First-principles data

compound & space group & system & theory & remark & result \\
\hline
clean molybdenum (110) surface & - & reaction Mo(cht)(CO)3 → Mo(cht)(CO)2* + CO* (Mo(cht)(CO)3 = tricarbonyl(cycloheptatriene)molybdenum), surface cell area 1.12 nm² & RPBE//r2SCAN+rVV10 & r2SCAN+rVV10 missed its lab check on barriers; a higher saddle may lie on the way; the adsorbed molecule has a nearly broken bond & activation barrier (from the adsorbed state) 0.28 eV \\
gaseous CoCl2(NHMe2)⁺ & - & quintet, cation of: dichloro(dimethylamine)cobalt & B2GP-PLYP-D3(BJ)//ωB97X-D3(BJ) & - & electronic energy of the triplet relative to the quintet 0.50 eV \\
gas-phase reaction RuOF4 → RuOF3 + F & - & - & RPBE//PBE0-D3(BJ) & not checked against measurements & reaction enthalpy at 298 K 306.2 kJ/mol \\
one Cr atom on free-standing monolayer h-BN with a single B vacancy whose 3 rim atoms are replaced by O & - & where it lands & r2SCAN+rVV10 & this method missed its lab check & distance from the sheet's mid-plane 1.92 Å \\
first transition state in the wet etching of SnO2 by F⁻(aq), modeled as Sn-O bond breaking in the Sn(OH)3-OSn(OH)3 cluster & - & 2 further explicit waters, etchant at 1 mol/L, a path on which the metal first binds the new group; at this point: Sn-F forms and H transfer & ωB97M-V/SMD//B3LYP-D4 & - & Sn-O Wiberg bond order (bond to the leaving group) 0.39; intrinsic atomic orbital charge on the central Sn 1.96 e; intrinsic atomic orbital charge on the leaving O -0.86 e; Sn-F Wiberg bond order (forming bond) 0.04 \\
aqueous-phase scission of the gallium–nitrogen bond in Ga(OH)2(H2O)-NHGa(OH)2(H2O) (a molecular model for GaN) by the Cl⁻ ion & - & 3 additional explicit water molecules, 1 M etchant, direct pathway without an adduct, not the lowest path found & r2SCAN-D4/SMD//B3LYP-D4 & this method missed its lab check; the metal has fewer neighbors than in many solids, so may react far more easily than its film; the metal may hold too few waters; ωB97M-V's barriers on metals are below measured ones; forms with a further bridge, which can be much lower, were left out & Gibbs energy barrier at 25 °C (largest rise from the reactants or any minimum reached first) 51.9 kJ/mol \\
Al_Ta in a-Ta50C25N25 & - & arithmetic mean over sites & RPBE on r2SCAN geometries & not checked against measurements; a learned potential made the glass; some hops end in hardly any well; only 2 sites gave a value; sites were chosen for an easy hop of the host's atom & barrier to hop into a neighbouring Ta vacancy 0.10 eV; activation energy of the vacancy hop relative to Ta's own (barrier difference less binding) -1.48 eV \\
gaseous GaI⁻ & - & doublet, anion of: gallium monoiodide & ωB97X-D3(BJ) & - & Hirshfeld charge on the Ga atom -0.47 e; Hirshfeld charge on the I atom -0.53 e; Hirshfeld spin population on the Ga atom 0.91; Hirshfeld spin population on the I atom 0.09 \\
La interstitial in hydrogenated amorphous silicon carbonitride (a-SiCN:H, 39 at.% H) & - & energetically preferred site of each cell, arithmetic mean over cells & HSE06 on r2SCAN geometries & not checked against measurements; the glass is a bond-switching model & transition level above valence band (+3/+1) 1.02 eV; transition level above valence band (+1/0) 3.26 eV \\
vapor-phase elimination of atomic F from C2F5CN to give CF2CF2CN & - & parent molecule: pentafluoropropionitrile & B2GP-PLYP-D3(BJ)//ωB97X-D3(BJ) & not checked against measurements & bond dissociation energy at 0 K 5.21 eV \\
h-BN-like Al0.83Sc0.17N with 4.17% In substitution on the cation sublattice, layers constrained to be planar & - & zero pressure, one Al38Sc8In2N48 SQS & HSE06 on r2SCAN+rVV10 geometries & not checked against measurements & energy relative to the wurtzite phase 173.8 meV per formula unit \\
α-cristobalite SiO2(101) with 4.9 single silanols per nm² & - & etch step (*O)2SiF2 + SF4(g) → (*O)SiF3 + *OSF3 (SF4 breaking the Si-O back bond; once the site has reacted with 1 HF), 1.63 nm² cell & transition-state theory on r2SCAN+rVV10 & this method missed its lab check on barriers & log10 of the rate of crossing the barrier in s⁻¹ (from the gas at 1 Torr, per free site, 25 °C) -11.1; log10 of the rate of crossing the barrier in s⁻¹ (from the gas at 1 Torr, per free site, 250 °C) -6.5; log10 of the rate of crossing the barrier in s⁻¹ (from the gas at 1 Torr, per free site, 600 °C) -3.8; log10 of the rate constant of crossing the barrier in s⁻¹ (from the adsorbed state, 25 °C) -8.0; log10 of the rate constant of crossing the barrier in s⁻¹ (from the adsorbed state, 250 °C) 0.1; log10 of the rate constant of crossing the barrier in s⁻¹ (from the adsorbed state, 600 °C) 4.4 \\
TiO2 in the rutile structure with Sb on 1 of the Ti sites and N on 1 of the O sites in 8 formula units & - & lowest-energy ordering found, stress-free Imm2 structure, ideal rutile setting with a ≤ b, clamped single-domain response at 0 K & GGA-PBEsol & the same calculation in r2SCAN+rVV10 missed its lab check; functionals disagree on how polar it is; the cell is polar, so this may be a frozen ferroelectric's response; undoped rutile TiO2 comes out much too soft & permittivity between fields of ±1 MV/cm (along c) 195; polarization induced by 1 MV/cm (along c) 17.16 μC/cm²; energy density stored at 1 MV/cm (along c) 7.66 J/cm³ \\
the gas-phase dissociative electron attachment e⁻ + SeO → Se⁻ + O & - & - & ωB97M-V//ωB97X-D3(BJ) & not checked against measurements & thermochemical threshold energy at 0 K 2.29 eV \\
amorphous ternary oxide containing indium and zinc in a mole ratio of 1 to 3 & - & In atom (with a share of the trapped electrons; neighbours O at 2.14, 2.17, 2.19 and 2.36 Å; nearest metal Zn at 2.94 Å; 1.86 Å from the defect) at an O vacancy (charge 0; the missing O was bonded to 1 In and 3 Zn; nearest metals Zn at 1.6 Å, Zn at 1.8 Å, In at 1.9 Å, Zn at 3.1 Å and Zn at 3.2 Å) & LAK on r2SCAN geometries & such values missed their lab check, which had only other elements; a learned potential made the glass; it may ionize in a larger cell & quadrupole coupling C_Q of ¹¹⁵In -211 MHz; field-gradient asymmetry η 0.21 \\
cubic rocksalt (B1) ZnO with 66.7% magnesium substitution on the cation sublattice & - & zero pressure, one Mg32Zn16O48 SQS & r2SCAN+rVV10 & - & effective coordination number of Zn 6.0; mean bond length of Zn 2.123 Å; effective coordination number of Mg 6.0; mean bond length of Mg 2.100 Å; effective coordination number of O 6.0; mean bond length of O 2.107 Å \\
Mo native oxide, modeled as a-MoO3 with 4.1 OH/nm² & - & reaction O-H* + MoO2Cl2 → O-MoO2Cl* + HCl at a full inhibitor layer of butylphosphonic acid (bound by BuPO3H2 + OH* → PC4H10O3* + H2O; 3.4 per nm²), less one molecule per cell,, lateral cell area 1.46 nm², under 10 Pa of gas & transition-state theory on ωB97M-V//r2SCAN+rVV10 & not checked against measurements; from a constrained structure, not a true saddle; one patch of a glass that a learned potential made; the products lie above the transition state; the reference layer relaxed to a lower form; with estimated vibrations & Arrhenius activation energy of the reaction from the adsorbed state (400 °C) 0.78 eV; log10 of the rate constant of the reaction from the adsorbed state in s⁻¹ (400 °C) 7.4; log10 of the reaction probability per collision (400 °C) -5.3 \\
free-standing α-PbO2-type (Pbcn) SnO2(100) slab with 4 cation layers & - & indices based on a 4.7 × 5.7 × 5.2 Å unit cell, bare surfaces & r2SCAN on r2SCAN+rVV10 geometries & not checked against measurements & surface energy (mean of both faces) 1.92 J/m2; energy relative to the bulk rutile (P42/mnm) phase 947.2 meV per cation; energy of the crystal that it was cut from relative to the bulk rutile (P42/mnm) phase 50.4 meV per cation; magnitude of the difference between its faces' vacuum levels 0.00 eV \\
rutile-phase TiO2 in which, per 16 formula units, Ta occupies 4 of the Ti sites and 1 Ti site is left empty & - & most stable of the configurations considered, sp. gr. C2, a ≤ b (ideal rutile axes), single domain at 0 K, cell fixed at its stress-free shape and volume & GGA-PBEsol & the same calculation in r2SCAN+rVV10 missed its lab check; the rutile cell can't hold a distortion that may lower it; functionals disagree on whether it's polar; the cell is polar, so this may be a frozen ferroelectric's response; undoped rutile TiO2 comes out much too soft & permittivity between fields of ±1 MV/cm (along c) 209; polarization induced by 1 MV/cm (along c) 18.41 μC/cm²; energy density stored at 1 MV/cm (along c) 8.37 J/cm³ \\
monoclinic ZrO2(-111), hydroxylated (4.5 bridging OH per nm²) & - & HfCl4 adsorbed on a full inhibitor layer of trimethoxy(propyl)silane (bound by Si(nPr)(OMe)3 + H* → SiC5H13O2* + CH4O; 2.3 per nm²), less one molecule per cell,, surface cell area 1.33 nm² & r2SCAN+rVV10 & not checked against measurements & molecular adsorption energy (negative if bound) -3.21 eV \\
rutile TiO2 with 2 Al_Ti and 2 H_i per 8-f.u. cell & - & lowest in energy of the arrangements tried, relaxed to σij = 0, P1 space group, indexed on the ideal rutile cell with a ≤ b & r2SCAN+rVV10 & not checked against measurements & lattice constant a 4.478 Å; lattice constant b 4.677 Å; lattice constant c 2.922 Å; volume per formula unit 30.58 Å³; largest deviation of a cell angle from 90° 1.8 degrees \\
amorphous TiO2 with 4.1 OH per nm² & - & reaction Ru(tmm)(CO)3 → Ru(tmm)(CO)2* + CO (Ru(tmm)(CO)3 = tricarbonyl(trimethylenemethane)ruthenium) at a full inhibitor layer of pyridine (bound by pyridine + H* → C5H6N*; 1.4 per nm²), less one molecule per cell,, 1.46 nm² cell & rev-vdW-DF2//r2SCAN+rVV10 & not checked against measurements; an unconfirmed saddle; one patch of a glass that a learned potential made & transition-state energy (relative to the separated reactants) 1.19 eV; activation barrier (from the adsorbed state) 1.75 eV; shift of the transition-state energy by the inhibitor (inhibited less uninhibited surface, each at its best site) 0.13 eV \\
4H-CSi & - & silicon divacancy (V_Si–V_Si), both defects at cubic (k) sites of the Si sublattice, net magnetic moment 3 μB when the charge is -1 and 4 μB when it is -2 & HSE & the same atoms are lower as another defect; the spin is unsure; the pair isn't bound at some charges; such energies were too low in their lab check & vertical photoionization energy (electron release from charge -2) 1.50 eV; vertical emission energy if radiative (hole capture at charge -2) 1.64 eV \\
low-density amorphous InGaZnO4 (4.75 g/cm³) & - & O atom (bonded to 1 In and 2 Ga; 3.47 Å from the defect) at interstitial H (charge +1; as a hydroxyl; nearest metals Ga at 2.6 Å, In at 2.8 Å, Ga at 2.9 Å, Zn at 3.0 Å and Zn at 3.4 Å) & r²SCAN & not checked against measurements; a learned potential made the glass; without the cell's charged background, about 0.2 eV higher per unit of positive charge; with the core hole its sign may differ & initial-state O 1s binding-energy shift (relative to its element's mean in the defect-free film) 0.19 eV; initial-state O 1s binding-energy shift (relative to the same atom without the defect) 0.07 eV \\
RhSi & P213, No. 198 & isolated [110] wire in vacuum, 0.44 nm in diameter,, 8 atoms per unit cell, composition Rh4Si4 & r²SCAN & this method missed its lab check on elements' work functions; partly reconstructed from the ideal cut & work function 4.21 eV \\
bare Ru(0001) versus amorphous HfO2 with 6.7 OH per nm² & - & initial uptake of tricarbonyl(trimethylenemethane)ruthenium after the inhibitor 3-hexyne (100 Pa; a layer with a one-molecule gap in each cell wherever it stays), precursor at 10 Pa & transition-state theory on r2SCAN+rVV10 (no better than guessing on published processes) & this method missed its lab check on sticking probabilities; first steps on ideal surfaces, not a film's selectivity; one patch of a glass that a learned potential made; the limits are for a further step that takes 1 s or no time; this approach missed its lab check on selectivity; uptake on Ru(0001) is rough & lower limit of log10 of the uptake rate on Ru(0001) over that on HfO2 (150 °C) -2.4; lower limit of log10 of the uptake rate on Ru(0001) over that on HfO2 (250 °C) -1.8; lower limit of log10 of the uptake rate on Ru(0001) over that on HfO2 (350 °C) -1.3; upper limit of log10 of the uptake rate on Ru(0001) over that on HfO2 (150 °C) -0.7; upper limit of log10 of the uptake rate on Ru(0001) over that on HfO2 (250 °C) 1.1; upper limit of log10 of the uptake rate on Ru(0001) over that on HfO2 (350 °C) 0.9 \\
O-deficient t-Hf0.75Zr0.25O2 (P42/nmc) with 3.12% of O sites vacant and uncompensated & - & zero pressure, one Hf24Zr8O62 SQS & r2SCAN+rVV10 & - & density 9.451 g/cm³; effective polar phonon frequency 162 cm-1 \\
an isolated pair of neutral Kr and Ta atoms & - & lowest electronic state found, classical scattering by the repulsive part of the potential, by centre-of-mass energy & scalar-relativistic Hartree-Fock & not checked against measurements & momentum-transfer cross section (at 100 eV) 5.25 Å²; momentum-transfer cross section (at 300 eV) 3.25 Å²; momentum-transfer cross section (at 1000 eV) 1.78 Å²; momentum-transfer cross section (at 3000 eV) 0.989 Å² \\
substitutional defect Cu_Se in an unsupported 2H-WSe2 sheet one monolayer thick & - & - & rev-vdW-DF2 & - & most stable charge with Fermi level in mid gap 0.00 e \\
gaseous Hf(NH2)(NMe2) & - & name: amido(dimethylamido)hafnium & binary-encounter-Bethe (BEB) theory on Hartree-Fock orbitals with an ωB97M-V threshold & not checked against measurements; Hartree-Fock's electronic state may differ from DFT's & total electron-impact ionization cross section at 50 eV 15.5 Å²; total electron-impact ionization cross section at 70 eV 15.9 Å²; total electron-impact ionization cross section at 100 eV 15.2 Å²; total electron-impact ionization cross section at 200 eV 11.8 Å²; total electron-impact ionization cross section at 500 eV 6.87 Å²; total electron-impact ionization cross section at 1000 eV 4.15 Å² \\
monoclinic (P21/c) Hf0.5Zr0.5O2 with Yb on 6.25% of the cation sites and compensating vacancies on 1.56% of the O sites & - & stress-free, one quasi-random Hf15Zr15Yb2O63 cell & r2SCAN+rVV10 & - & density 8.020 g/cm³; effective polar phonon frequency 344 cm-1 \\
the gas-phase reaction HfCp(NMe2)3 → HfCpH(NMe2)2 + MeN=CH2 & - & - & transition-state theory on CCSD(T)//PBE0-D3(BJ) & not checked against measurements & log10 of the high-pressure rate constant in s⁻¹ (200 °C) -8.9; log10 of the high-pressure rate constant in s⁻¹ (300 °C) -5.1; log10 of the high-pressure rate constant in s⁻¹ (400 °C) -2.4 \\